compound	symmetry	system	method	result
LiZnN	F-43m	+1% uniaxial strain along [111]	PBEsol+D3	E(ε) − E(0) 0.526 meV/atom; uniaxial stress σ (positive in tension) 1.916 GPa
Cd2Zn3S3Se2	#44	biaxial ε∥ = +2%, (010) plane	MACE-MPA-0+D3(BJ) (machine-learned potential)	E(ε) − E(0) 6.199 meV/atom; avg. in-plane stress (+ = tension) 2.143 GPa
In2GaAsSb2	#156	biaxial ε∥ = +1.5%, (0001) plane	r²SCAN	E(ε) − E(0) 4.538 meV/atom; avg. in-plane stress (+ = tension) 1.532 GPa
InGaSSe	P63mc	+2.25% shear strain between [1-100] and [0001]	vdW-DF	E(ε) − E(0) 0.163 meV/atom; shear stress τ 0.077 GPa